Calculated properties

compound  symmetry  system  theory  remark  result
WSi2 (tungsten disilicide)  I4/mmm  Fe-for-Si substitution (Fe_{Si}), rich limits from the elemental reference phases or the onset of spontaneous vacancy formation, neglecting secondary compound phases  DFT-r2SCAN  not checked against measurements; may not be converged with the cell's size  defect formation energy of dissolved Fe, W-rich chemical potentials, bulk Fe reference 1.13 eV; defect formation energy of dissolved Fe, Si-rich chemical potentials, bulk Fe reference 1.60 eV
clean diamond(100) in the symmetric-dimer (2×1) structure  -  Cl atom (bonded to Mo) of intact adsorbed MoO2Cl2, adsorption density 0.99 nm⁻²  PBEsol ΔSCF on r2SCAN+rVV10 geometries  not checked against measurements; partly dissociated, with a bond stretched by over 18%  Cl 2p3/2 BE shift (reference: Cl attached to Mo in MoO2Cl2 vapor) -2.97 eV
beta-gallia  C2/m  defect pair of a H interstitial and a Fe-for-Ga substitution (H_{i}–Fe_{Ga}), lowest formation energy configuration for each q  DFT-HSE06  not checked against measurements  relaxation volume ΔV_rel of the 0 charge state 6.3 Å3
CHCHO* + O* -> CHCO* + OH* on Ir (100)  -  -  r2SCAN+rVV10//rev-vdW-DF2  the same calculation in rev-vdW-DF2 missed its lab check; a much lower path may exist  ΔE‡ from the separately adsorbed reactants 1.71 eV